Simulation summary

We ran DFT (PBEsol) on a neutral Pt vacancy (next to 4 Ga and 8 Pt) in HfPt6Ga (P4/mmm) (32-atom cell) and found that its DOS near EF (about ±0.4 eV) is 0.454 states/eV per atom. We ran HSEsol on a zirconium substitutional on yttrium (Zr_{Y}) in LaYRu2Si2 (P4mm) (1 in every 4 substituted) and found that its DOS near EF (about ±0.4 eV) is 0.472 states/eV per atom.